{"compound": "amorphous oxide with a metal composition of In:Ga:Zn = 5:1:6", "system": "In atom (bonded to 6 O; 3.57 Å from the defect) at an O vacancy holding one H (charge -1; as H on metal; the missing O was bonded to 1 In and 3 Zn; nearest metals Zn at 1.6 Å, Zn at 1.8 Å, In at 2.0 Å, Zn at 2.2 Å and Zn at 3.1 Å)", "method": "DFT (r2SCAN)", "remark": "not checked against measurements; a learned potential made the glass; it may ionize in a larger cell; metals trap two of the electrons, and in HSE06 such forms are almost never as stable as charge +1; without the cell's charged background, about 0.2 eV higher per unit of positive charge; with the core hole its sign may differ", "In 1s XPS binding energy shift (initial-state approximation) referenced to the mean of all In sites in the defect-free film [eV]": 0.04, "ΔEB(In 1s, initial state) with respect to the same site in the defect-free cell [eV]": -0.09}
{"compound": "amorphous oxide with a metal composition of In:Ga:Zn = 1:3:2", "system": "O atom (bonded to 2 Ga and 1 Zn; 2.47 Å from the defect) at an O vacancy holding one H (charge -1; as H on metal; the missing O was bonded to 2 In and 1 Ga; nearest metals Ga at 1.8 Å, In at 1.8 Å, In at 2.0 Å, Ga at 3.2 Å and Ga at 3.2 Å)", "method": "DFT (r2SCAN)", "remark": "such values missed their lab check; a learned potential made the glass; it may ionize in a larger cell; metals trap two of the electrons, and in HSE06 such forms are almost never as stable as charge +1", "oxygen-17 quadrupolar coupling C_Q [MHz]": 5.56, "η (EFG)": 0.65}
{"compound": "Lu-substituted anatase TiO₂ with 2 Lu on the Ti sublattice and 1 vacancy on the O sublattice per 8 f.u.", "system": "lowest arrangement found, stress-free, space group P1", "method": "HSE06 on r2SCAN+rVV10 geometries", "remark": "not checked against measurements; the anatase cell is probably only metastable; the anatase cell is partly reconstructed; 4f levels left out", "calculated energy band gap [eV]": 4.54}
{"compound": "Si substituting for one Ir atom at a depth of 2.3 Å in Al/Ir-terminated IrAl(110)", "method": "RPBE on rescaled rev-vdW-DF2 geometries", "remark": "the same calculation in rev-vdW-DF2 missed its lab check on pure metals; metastable, as a structure with a displaced host atom lies lower", "substitution energy of Si for Ir relative to bulk Si and bulk Ir [eV]": 1.97, "E_seg (vs. equivalent site 4.4 Å deep, negative when this site is preferred) [eV]": -0.94}
{"compound": "In dangling bond with two P and one O back bonds near the interface between HfO₂ and In-terminated InP(001)", "system": "0.9 Å into the InP from interface 2, the lower cation-terminated (001) face of InP against HfO2, total charge +1, reaction: In-H + H on an anion → bare In + H2", "method": "DFT (r2SCAN)", "remark": "one path at one site in one model; the start is hardly a minimum; not checked against measurements", "barrier for the forward reaction [eV]": 0.02, "reaction energy [eV]": -0.77}
{"compound": "indium zinc oxide (amorphous, 1 In per 1 Zn)", "system": "O atom (bonded to 3 In and 1 Zn; 3.17 Å from the defect) at interstitial H (charge +1; as a hydroxyl; nearest metals Zn at 2.4 Å, In at 2.5 Å, Zn at 2.6 Å, In at 2.6 Å and In at 2.7 Å)", "method": "LAK on r2SCAN geometries", "remark": "such values missed their lab check; a learned potential made the glass", "oxygen-17 quadrupolar coupling C_Q [MHz]": -2.10}
{"compound": "amorphous HfO2 with 6.7 OH per nm²", "system": "reaction O-H* + HfCl4 → O-HfCl3* + HCl at a full inhibitor layer of ethanol (bound by EtOH + OH* → C2H5O* + H2O; 5.9 per nm²), less one molecule per cell,, 1.19 nm² cell", "method": "optB88-vdW//r2SCAN+rVV10", "remark": "not checked against measurements; one patch of a glass that a learned potential made", "energy of the transition state with respect to the separated reactants [eV]": 0.34, "energy barrier with respect to the adsorbed state [eV]": 1.12, "ETS(inhibited) − ETS(uninhibited), each at its best site [eV]": 1.83, "reaction energy from the separated reactants to the adsorbed products [eV]": 0.31, "reaction energy between isolated reactants and isolated products [eV]": 0.51}
{"compound": "In at the Σ9 (221)[1-10] symmetric tilt grain boundary in fcc Cu", "system": "one solute atom per 0.77 nm²", "method": "RPBE", "remark": "the same calculation in r2SCAN missed its lab check", "energy change on moving the solute from a substitutional site in bulk Cu to the most stable segregation site [eV]": -0.27}
{"compound": "short-circuited VN(111)/HfO₂(111)/VN(111) capacitor with a ferroelectric Pca2_1 film and V-terminated electrodes", "system": "6 cation planes thick, rock-salt VN strained to fit the film, abrupt single-domain model, polarization counted from cubic fluorite", "method": "r2SCAN+rVV10", "remark": "the same calculation in HSE06 missed its lab check; the electrode is strained by up to 7.3%; an electrode reconstructed", "n-type SBH (polarization away from the interface) [eV]": 1.36, "Φn (P pointing toward the interface) [eV]": 1.52, "hole SBH at the interface on the tail side of the polarization vector [eV]": 3.60, "hole SBH at the interface on the head side of the polarization vector [eV]": 3.44}
{"compound": "ionic dissociation of C₇H₆O₃ in liquid H2O yielding C₇H₅O₃⁻ + H⁺", "system": "ligand, in any protonation state: salicylate", "method": "PBE0-D3(BJ)/SMD//B3LYP-D4 with no outer waters and a literature proton hydration energy", "remark": "the same calculation in ωB97M-V/SMD missed its lab check; the method's mean absolute error on like measurements is 3.8 log units", "pK_a at 25 °C": 5.2}
{"compound": "AlN (wurtzite), Mg content 8.33% and Si content 8.33% of cation sites", "system": "(0001) film at 0% biaxial strain, one quasi-random Al40Mg4Si4N48 cell", "method": "r2SCAN+rVV10", "density (ρ) [g/cm^3]": 3.253, "effective frequency of polar phonons polarised perpendicular to c [cm^-1]": 664, "effective polar phonon frequency along c [cm^-1]": 613}
{"compound": "La-doped rutile TiO₂ with 4 La replacing Ti and 2 O vacancies per 8 formula units", "system": "lowest arrangement found, stress-free, space group Cc", "method": "DD-PBE0 on r2SCAN+rVV10 geometries", "remark": "not checked against measurements; the rutile cell is probably only metastable; the rutile cell is partly reconstructed", "calculated energy band gap [eV]": 4.85}
{"compound": "near-interface Si dangling bond (back bonds: 2 N, 1 O) in Si₄O₅N₂ on Si(001)", "system": "1.9 Å into the amorphous Si4O5N2 from interface 1, Fermi level at the VBM of Si, against H2 molecules", "method": "HISS", "remark": "one site in one model; not checked against measurements", "formation energy of the charge state +1 defect from the hydrogen-passivated site [eV]": 0.62, "formation energy of the charge state 0 defect from the hydrogen-passivated site [eV]": 1.91, "formation energy of the charge state -1 defect from the hydrogen-passivated site [eV]": 3.89}
{"compound": "clean (010) face of orthorhombic NiSi (Pnma, shortest axis b)", "system": "F atom (bonded to W, and to Si of the surface; F-W 2.13 Å, F-surface Si 1.83 Å) of intact adsorbed WF6, coverage 0.89 per nm²", "method": "r2SCAN on r2SCAN+rVV10 geometries", "remark": "the thin slab distorts; the surface is metastable, as it has a lower form; partly dissociated, with a bond stretched by over 18%; at best metastable, as a reacted form is lower", "net Bader charge of the fluorine atom in the ground state [e]": -0.82, "q_Bader(F) with the core hole (hole charge included) [e]": -0.10, "adsorbate Bader electron gain in the core-hole state (overstates charge transfer)": 0.49}
{"compound": "clean Ru(0001) surface after uptake of 5.3 S atoms/nm²", "system": "0.76 nm² cell", "method": "rev-vdW-DF2//r2SCAN+rVV10", "remark": "r2SCAN+rVV10 missed its lab check on level shifts", "vacuum level relative to the Fermi level [eV]": 5.49, "Φ(modified) − Φ(unmodified) [eV]": 0.26}
{"compound": "a-SiO₂ surface, OH coverage 4.1 nm⁻²", "system": "etch step (*O)2SiF(OH) + HF(g) + H2O(g) → (*O)2SiF2 + H2O(g) + H2O(g) (HF replacing OH, with H2O as the proton's relay), at a site where one Si atom starts bonded to F at 1.59, O at 1.59, O at 1.61, O at 1.63 Å, 1.45 nm² cell", "method": "r2SCAN+rVV10", "remark": "one patch of a glass that a learned potential made; one site of one small amorphous model; the reference surface relaxed to a lower form; the surface is metastable, as it has a lower form", "product-state length of the new Si-F bond [angstrom]": 1.58}